rev-vdW-DF2 predicts that S(ads) on the (Al,Rh)-terminated (110) face of RhAl (1.3 S atoms/nm², most stable site) has a S local vibrational mode (LVM) frequency, lowest of three, host frozen of 179 cm^-1, a S vibrational frequency (second highest of three modes, frozen lattice) of 215 cm^-1 and a ν_max(S) (highest of 3 modes, fixed host) of 320 cm^-1.